## the aqueous cleavage of the B-O bond of B(OH)2-OSi(OH)3 (a cluster model of borosilicate glass) by water, 3 further explicit waters, in pure water, an alternative to the lowest path found, associative path
r²SCAN-D4/SMD//B3LYP-D4 results
remark: this method missed its lab check
activation free energy at 25 °C (largest rise from the reactants or any earlier minimum): 48.1 kJ mol⁻¹

## cleavage of the In–N bond by HF in water for the InCl$_{2}$(H$_{2}$O)-NH$_{2}$ cluster model of InN, 3 extra explicit H2O, [etchant] = 1 M, incoming ligand coordinates to the metal first
r²SCAN-D4/SMD//B3LYP-D4 results
remark: this method missed its lab check; the metal has fewer neighbors than in many solids, so may react far more easily than its film; the metal may hold too few waters; ωB97M-V's barriers on metals are below measured ones
activation free energy at 25 °C (largest rise from the reactants or any earlier minimum): 59.6 kJ mol⁻¹
log10 of the reaction rate per bond in 1/s from the Eyring equation at 25 °C with 1 M etchant: 2.4

## Si-Si scission by H2O(l) (Si model cluster: Si(SiH$_{3}$)F$_{2}$-SiH$_{3}$), in pure water, 3 extra waters treated explicitly, associative pathway other than the most favorable one found
ωB97M-V/SMD//B3LYP-D4 results
remark: this method missed its lab check
activation free energy at 25 °C (largest rise from the reactants or any earlier minimum): 81.4 kJ mol⁻¹

## Si(NH$_{2}$)$_{2}$(OH)-NHSiH$_{3}$ + 2 HF reaction in water (Si–N cleavage, silicon nitride cluster model), with 3 extra water molecules treated explicitly, 1 mol L⁻¹ preassembled etchant, via an associative pathway
ωB97M-V/C-PCM//B3LYP-D4 results
remark: this method missed its lab check; probably overstates the barrier, as another protonated group would leave first; ωB97M-V's Si-N barriers are far below those from measured etch rates
activation free energy at 25 °C (largest rise from the reactants or any earlier minimum): 47.8 kJ mol⁻¹
per-bond log10 TST rate (rate in s⁻¹) for 1 M preassociated etchant at T = 25 °C: 4.4

## Si–N bond cleavage in SiF$_{3}$-N(SiH$_{3}$)$_{2}$ (a silicon nitride cluster model) by OH⁻ with N(CH$_{3}$)$_{4}$⁺ in aqueous solution, with 3 extra water molecules treated explicitly, 1 mol L⁻¹ preassembled etchant, via an associative pathway
ωB97M-V/C-PCM//B3LYP-D4 results
remark: this method missed its lab check; ωB97M-V's Si-N barriers are far below those from measured etch rates
activation free energy at 25 °C (largest rise from the reactants or any earlier minimum): 87.9 kJ mol⁻¹
per-bond log10 TST rate (rate in s⁻¹) for 1 M preassociated etchant at T = 25 °C: -2.6

## the aqueous cleavage of the Si-F bond of Si(OSiH3)(OH)2-F (a cluster model of fluorinated SiO2) by water, 3 further explicit waters, in pure water, associative path
ωB97M-V/SMD//B3LYP-D4 results
remark: this method missed its lab check
activation free energy at 25 °C (largest rise from the reactants or any earlier minimum): 73.0 kJ mol⁻¹
log10 of the per-bond transition state theory rate in s⁻¹ at 25 °C in pure H2O: 0.0

## cleavage of the Al–N bond by H$_{3}$PO$_{4}$ in water for the Al(OH)$_{2}$(H$_{2}$O)-NHAl(OH)$_{2}$(H$_{2}$O) cluster model of AlN, 3 extra explicit H2O, [etchant] = 1 M, incoming ligand coordinates to the metal first
PBE0-D3(BJ)/SMD//B3LYP-D4 results
remark: this method missed its lab check; the metal has fewer neighbors than in many solids, so may react far more easily than its film; the metal may hold too few waters; ωB97M-V's barriers on metals are below measured ones; forms with a further bridge, which can be much lower, were left out
activation free energy at 25 °C (largest rise from the reactants or any earlier minimum): 52.2 kJ mol⁻¹
log10 of the reaction rate per bond in 1/s from the Eyring equation at 25 °C with 1 M etchant: 3.6

## wet-etch step in which aqueous H$_{3}$O⁺ breaks the Si-F bond of Si(SiH$_{3}$)$_{3}$-F (a model cluster for silicon previously etched with a halogen) by acid hydrolysis, no further explicit waters, etchant at 1 mol/L, direct path with no adduct
DLPNO-CCSD(T)/CBS//B3LYP-D4 plus ωB97M-V/SMD solvation results
remark: this method missed its lab check; with so few waters the separated reactants lie too high, so the etchant seems too reactive
activation free energy at 25 °C (largest rise from the reactants or any earlier minimum): 194.3 kJ mol⁻¹
log10 of the reaction rate per bond in 1/s from the Eyring equation at 25 °C with 1 M etchant: -21.2

## Sn–N bond scission in Sn(OH)$_{3}$-NHSn(OH)$_{3}$ (oxidized Sn nitride surface cluster) by aqueous H$_{2}$O$_{2}$ with retention of the O–O bond, alternative path (not the lowest found) with the incoming ligand adding to the metal first, 3 extra explicit waters, 1 M etchant
ωB97M-V/C-PCM//B3LYP-D4 results
remark: this method missed its lab check; the metal has fewer neighbors than in many solids, so may react far more easily than its film; the metal may hold too few waters; ωB97M-V's barriers on metals are below measured ones; forms with a further bridge, which can be much lower, were left out
activation free energy at 25 °C (largest rise from the reactants or any earlier minimum): 134.1 kJ mol⁻¹

## aqueous cleavage of the Si-Si bond of Si(OH)3-SiH2BH3⁻ (a cluster model of boron-doped silicon) by HF, 3 additional explicit H₂O, etchant at 1 mol L⁻¹, associative reaction path
r²SCAN-D4/SMD//B3LYP-D4 results
remark: this method missed its lab check
activation free energy at 25 °C (largest rise from the reactants or any earlier minimum): 159.3 kJ mol⁻¹
log10 of the reaction rate per bond in 1/s from the Eyring equation at 25 °C with 1 M etchant: -15.1

## cleavage of the Si–O bond by HF in water for the Si(OSiH$_{3}$)F$_{2}$-OSiH$_{3}$ cluster model of SiO$_{2}$, 3 additional explicit waters, etchant concentration 1 mol/L, associative mechanism, alternative to the lowest-energy path located
r²SCAN-D4/SMD//B3LYP-D4 results
remark: this method missed its lab check
activation free energy at 25 °C (largest rise from the reactants or any earlier minimum): 50.0 kJ mol⁻¹

## Si-Si scission by H2O(l) (Si model cluster: Si(OH)$_{3}$-SiH$_{3}$), 2 additional explicit water molecules, pure water, associative mechanism
r²SCAN-D4/SMD//B3LYP-D4 results
remark: this method missed its lab check
activation free energy at 25 °C (largest rise from the reactants or any earlier minimum): 88.0 kJ mol⁻¹
log10 of the per-bond transition state theory rate in s⁻¹ at 25 °C in pure H2O: -2.6

## the aqueous cleavage of the Si-N bond of Si(OH)3-N(SiH3)2 (a cluster model of silicon nitride) by HF2⁻ with NH4⁺, 3 further explicit waters, etchant at 1 mol/L, its parts already together, an alternative to the lowest path found, associative path
LC-ωPBE-D3(BJ)/SMD//B3LYP-D4 results
remark: this method missed its lab check; ωB97M-V's Si-N barriers are far below those from measured etch rates
activation free energy at 25 °C (largest rise from the reactants or any earlier minimum): 74.9 kJ mol⁻¹

## Si-O hydrolysis aided by H$_{2}$PO$_{4}$⁻ (aqueous, SiO$_{2}$ modeled as the cluster SiF$_{3}$-OSi(OH)$_{3}$), 3 additional explicit water molecules, 1 M etchant, associative mechanism, second alternative to the lowest pathway found
PBE0-D3(BJ)/SMD//B3LYP-D4 results
remark: this method missed its lab check; the vibrations don't confirm a saddle
activation free energy at 25 °C (largest rise from the reactants or any earlier minimum): 58.7 kJ mol⁻¹

## aqueous cleavage of the Ge-S bond of Ge(OH)3-SGeH3 (a cluster model of sulfur-passivated germanium) by F⁻, 3 additional explicit H₂O, etchant at 1 mol L⁻¹, associative reaction path
r²SCAN-D4/SMD//B3LYP-D4 results
remark: this method missed its lab check
activation free energy at 25 °C (largest rise from the reactants or any earlier minimum): 37.7 kJ mol⁻¹
log10 of the reaction rate per bond in 1/s from the Eyring equation at 25 °C with 1 M etchant: 6.2

## cleavage of the Ta–O bond by HF in water for the TaO(OH)$_{2}$-OTaO(OH)$_{2}$ cluster model of Ta$_{2}$O$_{5}$, 3 extra explicit H2O, [etchant] = 1 M, incoming ligand coordinates to the metal first
ωB97M-V/SMD//B3LYP-D4 results
remark: this method missed its lab check; the metal has fewer neighbors than in many solids, so may react far more easily than its film; the metal may hold too few waters; ωB97M-V's barriers on metals are below measured ones; forms with a further bridge, which can be much lower, were left out
activation free energy at 25 °C (largest rise from the reactants or any earlier minimum): 94.1 kJ mol⁻¹
log10 of the reaction rate per bond in 1/s from the Eyring equation at 25 °C with 1 M etchant: -3.7

## the aqueous cleavage of the Ge-Si bond of Ge(GeH3)(SiH3)(OH)-SiH3 (a cluster model of SiGe) by OH⁻, 3 further explicit waters, etchant at 1 mol/L, an alternative to the lowest path found, direct path with no adduct
PBE0-D3(BJ)/SMD//B3LYP-D4 results
remark: this method missed its lab check; rough, as a constrained structure stands in for a saddle; ωB97M-V's barriers for Ge and SiGe are far above those from measured etch rates
activation free energy at 25 °C (largest rise from the reactants or any earlier minimum): 94.3 kJ mol⁻¹

## aqueous cleavage of the Si-Si bond of Si(SiH3)(PH2)(OH)-SiH3 (a cluster model of silicon with phosphorus) by HF2⁻, 3 additional explicit H₂O, etchant at 1 mol L⁻¹, associative reaction path
LC-ωPBE-D3(BJ)/SMD//B3LYP-D4 results
remark: this method missed its lab check
activation free energy at 25 °C (largest rise from the reactants or any earlier minimum): 96.8 kJ mol⁻¹
log10 of the reaction rate per bond in 1/s from the Eyring equation at 25 °C with 1 M etchant: -4.2

## cleavage of the Ga–N bond by HBr in water for the GaCl$_{2}$(H$_{2}$O)-NH$_{2}$ cluster model of GaN, with 3 extra waters treated explicitly, 1 mol L⁻¹ preassembled etchant, metal first coordinates the incoming group
LC-ωPBE-D3(BJ)/SMD//B3LYP-D4 results
remark: this method missed its lab check; the metal has fewer neighbors than in many solids, so may react far more easily than its film; the metal may hold too few waters; ωB97M-V's barriers on metals are below measured ones
activation free energy at 25 °C (largest rise from the reactants or any earlier minimum): 55.4 kJ mol⁻¹
per-bond log10 TST rate (rate in s⁻¹) for 1 M preassociated etchant at T = 25 °C: 3.1

## aqueous cleavage of the Si-N bond of Si(NH2)2(OH)-NHSiH3 (a cluster model of silicon nitride) by water (helped by acetic acid), 3 additional explicit waters, etchant concentration 1 mol/L, associative mechanism, alternative to the lowest-energy path located
ωB97M-V/SMD//B3LYP-D4 results
remark: this method missed its lab check; ωB97M-V's Si-N barriers are far below those from measured etch rates
activation free energy at 25 °C (largest rise from the reactants or any earlier minimum): 63.4 kJ mol⁻¹

## NH$_{4}$⁺-assisted Al–N cleavage by aqueous HF$_{2}$⁻ in the Al(OH)$_{2}$(H$_{2}$O)-NHAl(OH)$_{2}$(H$_{2}$O) model of AlN, with 3 extra waters treated explicitly, 1 mol L⁻¹ preassembled etchant, metal first coordinates the incoming group
ωB97M-V/C-PCM//B3LYP-D4 results
remark: this method missed its lab check; the metal has fewer neighbors than in many solids, so may react far more easily than its film; the metal may hold too few waters; ωB97M-V's barriers on metals are below measured ones; forms with a further bridge, which can be much lower, were left out
activation free energy at 25 °C (largest rise from the reactants or any earlier minimum): 32.8 kJ mol⁻¹
per-bond log10 TST rate (rate in s⁻¹) for 1 M preassociated etchant at T = 25 °C: 7.1

## reaction Si(SiH$_{3}$)(OH)F-SiH$_{3}$ + HF (Si-Si cleavage, aqueous, Si cluster model), 3 additional explicit H₂O, etchant at 1 mol L⁻¹, associative reaction path
LC-ωPBE-D3(BJ)/SMD//B3LYP-D4 results
remark: this method missed its lab check
activation free energy at 25 °C (largest rise from the reactants or any earlier minimum): 90.6 kJ mol⁻¹
log10 of the reaction rate per bond in 1/s from the Eyring equation at 25 °C with 1 M etchant: -3.1

## Si–Si bond rupture in aqueous medium with OH⁻ as the etching species (silicon represented by the cluster Si(SiH$_{3}$)F$_{2}$–SiH$_{3}$), 3 additional explicit H₂O, etchant at 1 mol L⁻¹, associative reaction path
ωB97M-V/C-PCM//B3LYP-D4 results
remark: this method missed its lab check
activation free energy at 25 °C (largest rise from the reactants or any earlier minimum): 39.7 kJ mol⁻¹
log10 of the reaction rate per bond in 1/s from the Eyring equation at 25 °C with 1 M etchant: 5.8

## cleavage of the Si–O bond by HF in water for the Si(OSiH$_{3}$)$_{2}$(OCH$_{3}$)-OSiH$_{3}$ cluster model of SiO$_{2}$, 3 additional explicit H₂O, etchant at 1 mol L⁻¹, associative reaction path
PBE0-D3(BJ)/SMD//B3LYP-D4 results
remark: this method missed its lab check
activation free energy at 25 °C (largest rise from the reactants or any earlier minimum): 70.7 kJ mol⁻¹
log10 of the reaction rate per bond in 1/s from the Eyring equation at 25 °C with 1 M etchant: 0.4